Simulation summary

When a B_Mg-Sc_Mg pair in rock-salt MgO (charge +1, spin 1/2, about Cs symmetry, nucleus: O with 5 Mg at 1.97 to 2.05 Å, 2.77 Å from the atom with the most spin) is calculated with HSE, the a_iso(¹⁷O) is -40.3 MHz, the anisotropic part b of the ¹⁷O hyperfine interaction (A∥ = a_iso + 2b) is -4.58 MHz, the ¹⁷O C_Q is 1.58 MHz, the η is 0.07, the atomic spin population (Voronoi partitioning) is 0.041 electrons and the PAW-sphere s spin population of the atom is 0.005 electrons.

When the reaction Zr-O + CH3OH → Zr-OCH3 + H-O of one molecule with one Zr-O bond in amorphous ZrO2 (at one 2.01 Å bond picked for a low transition state, with the attacked Zr bonded to 7 O, and the leaving O to 2 Zr at an angle of 150° to the bond) is calculated with r2SCAN+rVV10 (remark: a learned potential made the glass; other bonds change too; the molecule falls apart with no barrier; includes a lasting rearrangement of the glass), the reaction-energy zero-point correction ΔZPE (free gas and pristine glass as reference) is 0.12 eV.

We ran ωB97M-V//r2SCAN+rVV10 on the reaction O-H* + O-Mn(C5H5)* → (O)2Mn* + CpH (later ligand exchange; following O-H* + MnCp2 → O-Mn(C5H5)* + CpH; the grafted Mn is bonded to one O and one OH of the surface) on a-SiO₂ with 4.1 OH/nm² (1.45 nm² simulation cell) (remark: r2SCAN+rVV10 missed its lab check on barriers; one patch of a glass that a learned potential made) and found that its energy barrier is 0.82 eV, its ΔE‡_rev (adsorbed products) is 0.71 eV and its E_a,overall incl. desorption (largest energy increase from any state to a later one) is 1.40 eV.

When the aqueous conversion of [Zr(C2O4)(OH)(H2O)4]⁺ (pentagonal bipyramidal, singlet, ligand bound by 2 carboxyl O) to [Zr(C2O4)(OH)(H2O)5]⁺ (dodecahedral, singlet, ligand bound by 2 carboxyl O) (balanced by liquid water; ligand, in any protonation state: oxalate) is calculated with ωB97M-V/SMD//B3LYP-D4 with 12 explicit outer waters and a learned potential's vibrations (remark: not checked against measurements; unsure by about 10 kJ/mol), the standard free energy change ΔG° at 25 °C is 7.0 kJ mol⁻¹.

We ran HSE on a Si vacancy near the interface of HfO2 on Si(001) (0.3 Å into the Si from interface 2, the lower (001) face of Si against HfO2, at a site bonded to 2 O + 2 Si) (remark: one site in one model; one charge is only metastable; the defect moves or rebonds away from this site; includes a wider rearrangement of the stack; this method missed its lab check) and found that its (+1/0) charge transition level above the VBM of amorphous HfO₂ is 1.92 eV and its energy from the +1/0 transition level up to the amorphous HfO₂ CBM is 3.63 eV.

When B on N's site next to C on N's site in h-BN in P63/mmc (at the measured lattice, charge 0, spin 1/2, about C1 symmetry, nucleus: B with 2 N at 1.45 to 1.48 Å and 1 C at 1.61 Å, 3.36 Å from the atom with the most spin) is calculated with HSE (remark: in a test radical the isotropic part was over 25% off the all-electron value), the smallest-magnitude ¹¹B A-tensor principal component is 27.3 MHz, the middle ¹¹B hyperfine tensor eigenvalue (ordered by magnitude) is 27.9 MHz, the largest-magnitude principal value of the ¹¹B hyperfine tensor is 38.7 MHz and the core-polarization contribution to the ¹¹B isotropic hyperfine coupling constant is -2.51 MHz.

We ran ωB97X-D3(BJ) on the gas-phase silylation RuF5 + Si2Cl6 → Ru(SiCl3)F4 + SiCl3F and found that its r(Si–F) for the bond formed in the second product is 1.58 Å, its MBO(Si–F) for the new bond in the second product is 1.18 and its Hirshfeld charge of the silicon atom in the second product is 0.42 e.

When a Ga atom (bonded to 4 O at 1.81 to 1.86 Å) in a-In-Ga-O (cation ratio In:Ga = 1:2) (quenched structure 7, no defects) is calculated with HSE06 on r2SCAN geometries (remark: such values missed their lab check; a learned potential made the glass; the sign means little, as η is near 1), the ⁷¹Ga quadrupole coupling C_Q (eQV_zz/h) is 11.9 MHz.

When AlH(2,4-pentanedionato) on the Al-terminated (100) facet of NiAl (acac: acetylacetonate) is calculated with rev-vdW-DF2, the Al–H bond length in the adsorbate is 1.59 Å.

When the reaction SiH4(g) + H* → SiH3* + H2(g) (exchange with a surface group; the molecule's Si atom gives one of its own H atoms to the leaving group, and takes the surface's) at a surface Si atom on 4H-SiC (0001) surface with all dangling bonds capped by H (0.98 nm² simulation cell) is calculated with RPBE//r2SCAN+rVV10 (remark: not checked against measurements; the path's product lies well above the lowest), the ΔE‡_rev (adsorbed products) is 0.12 eV.

We ran PW6B95-D3(BJ)//ωB97X-D3(BJ) on the reaction of Rh(CH₂CHCH₂)₃ with CH₃SH to form Rh(CH₂CHCH₂)₂(CH₃S) and CH₃CHCH₂ in the gas phase (remark: the same calculation in ωB97M-V missed its lab check on activation energies) and found that its activation enthalpy at 298 K relative to the separated reactants on the singlet surface is 17.3 kJ mol⁻¹.

We ran HSE on an Al atom (bonded to 5 O at 1.76 to 2.08 Å; 3.6 Å from the defect's centre; 4.5 Å into the amorphous Al2O3 from the interface) at an O vacancy (charge +2; 3.5 Å into the amorphous Al2O3 from the interface) in a stack of Al₂O₃/Ge(001) interface (remark: one small model of the interface; includes a wider rearrangement of the stack) and found that its Al IAO charge (ground state) is 1.34 e.

When the Li_Ti defect in Pb₂ZrTiO₆ in R3m is calculated with r²SCAN (remark: this charge state isn't settled), the d_min(Li–O), q = +1 is 2.01 Å, the Δr(Li) from the lattice site, q = +1 is 0.22 Å, the d_min(Li–O), q = -3 is 2.01 Å and the Δr(Li) from the lattice site, q = -3 is 0.03 Å.

We ran binary-encounter-Bethe (BEB) theory on G0W0 levels//ωB97X-D3(BJ) on gaseous BCl3(PMe3) (name: trichloro(trimethylphosphine)boron) (remark: this method missed its lab check) and found that its peak total electron-impact ionisation cross-section is 25.6 Å².

When Zn-substituted CaTiO₃ perovskite (1 Zn replacing Ti, 1 O vacancy, 8-f.u. cell) (lowest-energy configuration found, zero stress, space group P1) is calculated with r2SCAN+rVV10 (remark: not checked against measurements), the average distance from Ca to its bonded neighbors is 2.455 Å, the shortest Ca bond length is 2.265 Å, the effective coordination number of Ca is 7.3, the maximum Ca displacement from the ideal position is 0.34 Å, the average distance from Ti to its bonded neighbors is 1.942 Å and the shortest Ti bond length is 1.742 Å.

When an In atom (bonded to 6 O; 3.07 Å from the defect) at an O vacancy holding two H (charge +2; as one H on metal and a hydroxyl; the missing O was bonded to 3 In and 1 Ga; nearest metals In at 2.1 Å, Ga at 2.2 Å, In at 2.2 Å, In at 2.5 Å and In at 3.4 Å) in a-In-Ga-O (cation ratio In:Ga = 3:1) is calculated with HSE06 on r2SCAN geometries (remark: such values missed their lab check, which had only other elements; a learned potential made the glass), the C_Q (e²qQ/h) of ¹¹⁵In is -200 MHz.

We ran r2SCAN+rVV10 on the Ir_Cd defect in ordered Mg₀.₇₅Cd₀.₂₅Te in P-43m (ordered alloy) and found that its d_min(Ir–Te), q = 0 is 2.67 Å, its Δr(Ir) from the lattice site, q = 0 is 0.01 Å, its d_min(Ir–Te), q = -1 is 2.64 Å and its Δr(Ir) from the lattice site, q = -1 is 0.31 Å.

When diffusion of Co along the Σ9 (114)[1-10] symmetric tilt grain boundary of fcc Cu is calculated with RPBE (remark: the same calculation in r2SCAN missed its lab check), the energy of substitutional Co above the most favourable Co configuration there is 0.00 eV, the energy of the Co–vacancy complex on Cu sites above the most stable Co configuration there is 0.74 eV and the energy of the Co interstitial/interstitialcy relative to the lowest-energy Co configuration there is 1.52 eV.

When substitutional Sc on one Al site 5.8 Å below the Al-terminated RuAl(100) surface is calculated with RPBE on rescaled rev-vdW-DF2 geometries (remark: the same calculation in rev-vdW-DF2 missed its lab check on pure metals), the substitution energy of Sc for Al relative to bulk Sc and bulk Al is 0.35 eV.

We ran harmonic transition-state theory on RPBE//rev-vdW-DF2 on the reaction Al(CH3)2Cl2* → Al(CH3)Cl2* + CH3* on Al/Cu-terminated η2-CuAl(001) (axes b < c < a) and found that its log10 of the forward rate constant in s⁻¹ at 200 °C is 4.4, its log10 of the forward rate constant in s⁻¹ at 300 °C is 5.6, its log10 of the forward rate constant in s⁻¹ at 400 °C is 6.4 and its log10 of the backward rate constant in site⁻¹ s⁻¹ at 300 °C and unit coverages is 1.4.

When interstitial Ag (Agᵢ) diffusion in sinoite (Si₂N₂O) (path: the lowest for long-range travel along one line, charge +1) is calculated with r²SCAN (remark: not checked against measurements), the lowest eigenvalue of the saddle-point elastic dipole tensor relative to the orientation-averaged ground state (positive for lattice expansion) is 0.9 eV, the middle eigenvalue of ΔP = P_saddle − ⟨P_ground state⟩, with ⟨ ⟩ the average over orientations (positive for lattice expansion) is 2.0 eV and the ΔP_max, largest principal elastic dipole of the transition state after subtracting the orientation-averaged ground-state dipole (positive for dilatation of the crystal) is 9.6 eV.

We ran r2SCAN+rVV10 on r2SCAN geometries on cleavage on the (10-11) plane of LiTaO₃ in R3c (LiNbO₃-type structure, corrugated cut with sides interlocking by 0.60 Å, O outermost on both sides) (remark: not checked against measurements; may depend on the slab's thickness; the slab may have begun to change phase, so it may depend on the thickness) and found that its work of cleavage into two relaxed (1×1) surfaces is 3.54 J m⁻².

When N on O's site next to Y on Hf's site in HfSiO4 in I41/amd (charge 0, spin 1, about Cs symmetry) is calculated with r2SCAN on HSE06 geometries, the total net spin on hafnium atoms is -0.02 electrons, the total net spin on nitrogen atoms is 1.63 electrons, the total net spin on oxygen atoms is 0.38 electrons, the total net spin on silicon atoms is -0.01 electrons and the total net spin on yttrium atoms is 0.01 electrons.

When the Rh_B defect in ZrB₂ in P6/mmm (rich limits from the elemental reference phases or the onset of spontaneous vacancy formation, neglecting secondary compound phases) is calculated with r²SCAN (remark: not checked against measurements; may not be converged with the cell's size), the dissolution energy of Rh from bulk Rh (Zr-rich) is 2.47 eV and the dissolution energy of Rh from bulk Rh (B-rich) is 4.07 eV.

When an In atom (bonded to 6 O; 3.67 Å from the defect) at an O vacancy (charge 0; the missing O was bonded to 2 In and 2 Zn; nearest metals Zn at 1.5 Å, In at 1.9 Å, In at 2.0 Å, Zn at 2.9 Å and Zn at 3.5 Å) in In-Ga-Zn oxide (amorphous, 5:1:3 metal atomic ratio) is calculated with LAK on r2SCAN geometries (remark: such values missed their lab check, which had only other elements; a learned potential made the glass; the structure isn't a minimum in HSE06), the C_Q (e²qQ/h) of ¹¹⁵In is -239 MHz.

When CH₃O(ads) → HCHO(ads) + H(ads) on ε-TaN(10-11) (N termination) is calculated with RPBE//rev-vdW-DF2, the activation energy (E_a) relative to the adsorbed reactant state is 1.14 eV.

When a surface Al atom (bonded to H and 3 O; 0.6 Å above the adsorbate-free surface's top heavy atom) beside the adsorbed product of the step H2 → H* + H* (H2 dissociates at a bond to H) on clean (0001) face of Al₂O₃ in the alpha phase (adsorption density 0.73 nm⁻²) is calculated with r2SCAN+rVV10 (remark: the product may have lower forms), the bonded Al–H distance is 1.58 Å, the minimum bond distance r_min(Al–O) is 1.74 Å and the largest bond length d(Al–O) is 1.90 Å.

We ran optB86b-vdW on r2SCAN geometries on Pt diffusing by the vacancy mechanism in TiSi₂ in Cmcm (on the Si site, paired with a V_Si, axes a < c < b) (remark: not checked against measurements) and found that its impurity–vacancy binding energy (positive if attractive) is -0.18 eV.

When an O_P-Si_In pair in cubic InP in F-43m (defect charge +2, Cs point symmetry) is calculated with r²SCAN (remark: the defect has a further local mode, which wasn't calculated), the Si–O bond length at the defect (64-site supercell, single k-point) is 1.624 Å and the total spin magnetic moment is 0 Bohr magnetons.

When the reaction Rh(C2H4)2(acac)* → Rh(CH3C(O)CHC(CH2)O)(C2H4)2* + H* on Rh(211) precovered with 5.6 Al per nm² (1.78 nm² cell, acac: acetylacetonate) is calculated with harmonic transition-state theory on optB88-vdW//rev-vdW-DF2 (remark: the same calculation in rev-vdW-DF2 missed its lab check on clean surfaces' barriers; it may split as it lands; may be too fast, as any rise to the separated fragments isn't counted), the log10 of the forward rate constant in s⁻¹ at 200 °C is 6.5, the log10 of the forward rate constant in s⁻¹ at 300 °C is 7.3 and the log10 of the forward rate constant in s⁻¹ at 400 °C is 7.9.

We ran optB88-vdW on rev-vdW-DF2 geometries on an ordered monolayer of the sulfonic acid C18H38O3S (R-SO3H → RSO3* + H*, R = octadecyl, H* on a surface anion) on unpassivated (110) face of rutile-structured GeO₂ (molecular coverage 4.2 nm⁻², 3 per periodic cell) (remark: this kind of calculation missed its lab check; sensitive to the slab's thickness; such changes were mostly too negative; not every molecule is bonded to the surface; protons moved, so the layer isn't quite the equation's product) and found that its vacuum level shift ΔE_vac on coating, excluding band bending is -2.22 eV.

We ran r²SCAN on an O atom (bonded to 3 In and 1 Zn at 1.96 to 2.30 Å) in In-Ga-Zn oxide (amorphous, 3:1:1 metal atomic ratio) (quenched structure 8, no defects) (remark: such values missed their lab check; a learned potential made the glass) and found that its electric quadrupole coupling constant C_Q of the O-17 nucleus is 1.69 MHz and its quadrupole asymmetry parameter η is 0.65.